{"compound": "CsK2LiCl4", "space_group": "Cmmm", "method": "DFT (r2SCAN)", "highest Γ-point phonon frequency of the simulation cell [cm-1]": 211.1}
{"compound": "Rb2NbSeBr3Cl2", "space_group": "Fmm2", "method": "DFT (r2SCAN)", "remark": "without LO-TO splitting", "highest optical phonon frequency at Γ [cm-1]": 342}
{"compound": "hexagonal MoB4 (molybdenum tetraboride)", "space_group": "P6_3/mmc, no. 194", "method": "PET-OMAD-S (machine-learned potential)", "bulk modulus B [GPa]": 261}
{"compound": "SnS2", "space_group": "P21", "method": "PET-MAD-S 1.6 (machine-learned potential)", "V/N [Å3/atom]": 29.8}
{"compound": "monoclinic CN2Ru2Ti", "space_group": "Cm, no. 8", "method": "AM05", "density of states within about 0.2 eV of the Fermi energy [states/eV per atom]": 0.554}
{"compound": "tetragonal K2Na2SSe", "space_group": "P4mm, no. 99", "method": "DFT (LDA)", "remark": "doubtful: it includes the strain energy of another functional's geometry", "formation energy per atom [eV per atom]": -0.94}
{"compound": "monoclinic Br4Cl2Rb2Zr", "space_group": "C2/m, no. 12", "system": "-2% uniaxial deformation along [010]", "method": "DD-RSH-CAM", "calculated smallest direct gap [eV]": 5.581}
{"compound": "calcite lutetium orthoborate", "space_group": "R-3c, no. 167", "method": "PET-OMAD-S (machine-learned potential)", "C44 [GPa]": 26.97, "isotropic Poisson ratio (VRH)": 0.370, "polycrystalline P-wave velocity [km/s]": 4.769, "vt (polycrystal) [km/s]": 2.167, "elastic Debye temperature θD [K]": 321.4}
{"compound": "orthorhombic PtSb2 (platinum diantimonide)", "space_group": "Pnnm, no. 58", "experiment": "PtSb2 (Pa-3): band gap = 0.1 eV", "method": "DFT (r2SCAN)", "calculated band gap Eg [eV]": 0.00}
{"compound": "monoclinic Mo5Sc", "space_group": "C2/m, no. 12", "system": "under 12 GPa", "method": "PBEsol+DMFT", "largest screened d-shell local moment in the paramagnetic phase [μ_B]": 0.092, "largest unscreened (instantaneous) d-shell local moment [μ_B]": 1.754, "quasiparticle mass enhancement": 1.079}
{"compound": "AgGeP2", "space_group": "I-42d", "method": "DFT (r2SCAN)", "density of states within about 0.2 eV of the Fermi energy [states/eV per atom]": 0.520}
{"compound": "triclinic F6FeIn", "space_group": "P-1, no. 2", "system": "-1.5% uniaxial deformation along [11-20]", "method": "DFT (LDA)", "largest single-site spin moment (m_max) [μ_B]": 3.876}